Simulation summary

We ran optB86b-vdW on the (11-20) surface of RbHS (R3m) (15.5 Å film) and found that its calculated energy gap is 2.74 eV. When ordered Ta0.75Nb0.25Zn3 (P-6m2) is calculated with r2SCAN meta-GGA, the calculated energy gap is 0.00 eV. We ran HSE06 hybrid DFT on the (010) surface plane of AuAsTe (P-1) (film thickness 10.7 Å) and found that its calculated energy gap is 0.00 eV. We ran MS0 on Cs6TaNbPo8 (P-43m) and found that its calculated energy gap is 1.37 eV. We ran HSE06 hybrid DFT on the (001) surface of LaNiAu2 (Cmcm) (3.7 Å film) and found that its calculated energy gap is 0.00 eV. When the (110) surface plane of Ni2Ta2GeSi (Pmc2_1) (film thickness 9.8 Å) is calculated with r2SCAN meta-GGA, the calculated energy gap is 0.00 eV. When Cu2K4AsSb (Amm2) is calculated with HSE06 hybrid DFT, the calculated energy gap is 1.73 eV. We ran DFT (PBEsol) on the (010) surface plane of MgSr2Sb2 (Cmc2_1) (film thickness 8.8 Å) and found that its calculated energy gap is 0.81 eV. We ran HSE06 hybrid DFT on a (110)-cut slab of Ir8Mg (approx. thickness: 12 Å, orientation: {100} (parent cubic basis)) and found that its calculated energy gap is 0.00 eV. We ran HSE06 hybrid DFT on Zr4Os (P-1) and found that its calculated energy gap is 0.00 eV. When In2ScTe4 (C2/m) is calculated with rev-vdW-DF2, the calculated energy gap is 0.00 eV. When the (110) surface plane of cesium hexachlororuthenate (Fm-3m) (film thickness 7.2 Å) is calculated with HSE06 hybrid DFT, the calculated energy gap is 1.77 eV.